- gaseous Co(NH2)(iPr-amd), name: amido(N,N'-diisopropylacetamidinato)cobalt: G0W0@ωB97X-D3(BJ)//ωB97X-D3(BJ) (remark: not checked against measurements) binding energy of the occupied level numbered 37 from the HOMO, degenerate sets counted once 15.2 eV, binding energy of the occupied level numbered 38 from the HOMO, degenerate sets counted once 15.3 eV, binding energy of the occupied level numbered 39 from the HOMO, degenerate sets counted once 16.1 eV, binding energy of the occupied level numbered 40 from the HOMO, degenerate sets counted once 16.7 eV, binding energy of the occupied level numbered 41 from the HOMO, degenerate sets counted once 17.3 eV, binding energy of the occupied level numbered 42 from the HOMO, degenerate sets counted once 18.7 eV